Computed values

Formula  Space group  System  Functional  Result
ordered MgSn0.5Si0.5O3  No. 146  +2.4% [0001] uniaxial strain  rigid-ion Morse (force field)  elastic strain energy 4.124 meV per atom; tension-positive uniaxial stress 5.288 GPa
Mg1 N2 Si1  No. 160  -1.5% equibiaxial strain in (0001)  SevenNet-0 (machine-learned potential)  elastic strain energy 5.387 meV per atom; mean in-plane stress σ∥ (positive = tensile) -5.227 GPa
Ba1 O4 Ru1 Sr1  No. 107  -3% equibiaxial strain in (001)  SevenNet-0 (machine-learned potential)  elastic strain energy 13.44 meV per atom; mean in-plane stress σ∥ (positive = tensile) -5.306 GPa
Ge1 Si13  No. 160  +2.4% equibiaxial strain in (0001)  Tersoff (force field)  elastic strain energy 14.84 meV per atom; mean in-plane stress σ∥ (positive = tensile) 4.754 GPa